First-principles data

SnNbS2 [P6_3/mmc, hexagonal], (10-11)-oriented surface, top layer half a layer of S, then Sn and, on the other side, top layer half a layer of S, then S and Nb
functional: r2SCAN meta-GGA
surface energy averaged over both terminations: 0.91 J m⁻²
half the trace of the mean surface stress tensor (tensile positive): 0.2 N/m

ZnBeSe2 [Pna2_1, orthorhombic], (110)-oriented surface, top layer BeSe, then BeSe and, on the other side, top layer Se, then Be
functional: r2SCAN meta-GGA
surface energy averaged over both terminations: 0.43 J m⁻²
half the trace of the mean surface stress tensor (tensile positive): 0.3 N/m